Computed values

Compound; Symmetry; System; Functional; Result
tetragonal Mg3Pd4Al; I4/mmm; v_Mg^0 (14-fold site), 32-atom cell; GGA-PBEsol; electronic DOS in a window of about ±0.4 eV centered on the Fermi energy 0.375 states/eV per atom
trigonal CsLiTeCl6; P312; -; LDA; conduction-band effective mass 1.76 m_0